Calculated properties

formula	symmetry	theory	ΔH$_f$ [eV per atom]
SnInNi$_6$Sc$_8$	P2/m	r²SCAN	-0.48